crystal, space group, theory, 450 nm reflectance [%], 550 nm reflectance [%], 633 nm reflectance [%], 650 nm reflectance [%]
hexagonal BiHf4P2Sb, No. 187, DFT (r2SCAN), 43, 42, 46, 47
tetragonal As2Co2La, No. 139, DFT (r2SCAN), 43, 42, 44, 45
CeTcPH, P4/nmm, DFT (r2SCAN), 38, 44, 48, 48
monoclinic BiIn3Se, No. 11, r²SCAN+rVV10, 55, 53, 53, 53
rhombohedral O6PaRb8, No. 148, r²SCAN+rVV10, 14, 11, 8, 8
orthorhombic Hf3NSi, No. 63, DFT (r2SCAN), 43, 48, 49, 50
rhombohedral InLaPt2, No. 166, DFT (r2SCAN), 45, 48, 51, 53
V2Os2Al, I4/mmm, DFT (r2SCAN), 60, 58, 55, 54
hexagonal Mg15Zr, No. 187, DFT (r2SCAN), 80, 77, 80, 80
cubic indium nitride, No. 216, DFT (r2SCAN), 20, 20, 21, 21
Pd8AuBi2, C2/m, DFT (r2SCAN), 57, 59, 62, 62
orthorhombic AgBPd4, No. 71, DFT (r2SCAN), 57, 63, 63, 63
Ba6ZnIn5, Cmmm, DFT (r2SCAN), 63, 67, 65, 64
orthorhombic ordered BaGa1.5Al2.5, No. 72, DFT (r2SCAN), 64, 61, 57, 56
hexagonal B4MgTa, No. 191, DFT (r2SCAN), 40, 48, 52, 52
cubic HfIrMgNi, No. 216, DFT (r2SCAN), 36, 34, 45, 48
hexagonal As7Nb9Pd, No. 174, DFT (r2SCAN), 47, 49, 53, 54
monoclinic Au8Ca2Sn, No. 12, DFT (r2SCAN), 61, 69, 70, 71
Zr5As2Te4, R-3m, r²SCAN+rVV10, 45, 46, 51, 51
tetragonal ordered YSb0.2As0.8, No. 87, r²SCAN+rVV10, 36, 36, 37, 38
orthorhombic AgCHf3, No. 63, DFT (r2SCAN), 36, 51, 55, 55
YMg7Zn5, Imm2, DFT (r2SCAN), 76, 76, 75, 75
tetragonal Al4H11Th8, No. 111, DFT (r2SCAN), 58, 60, 60, 61
trigonal AgAu2BaGa2, No. 164, DFT (r2SCAN), 49, 52, 66, 68
Li2Pd, P6/mmm, DFT (r2SCAN), 61, 62, 56, 56
orthorhombic AgSb2Sr, No. 62, r²SCAN+rVV10, 30, 44, 39, 39
tetragonal NbPt6V, No. 123, DFT (r2SCAN), 63, 59, 60, 60
orthorhombic B6ReTm2, No. 55, DFT (r2SCAN), 42, 41, 40, 40
cubic Fe4GaTa, No. 216, DFT (r2SCAN), 51, 57, 56, 58
SrMgNiGa, R3m, DFT (r2SCAN), 49, 56, 48, 49
rhombohedral Pt2RhRu, No. 160, DFT (r2SCAN), 75, 78, 80, 81
CaY5Rh6, Immm, DFT (r2SCAN), 32, 44, 56, 58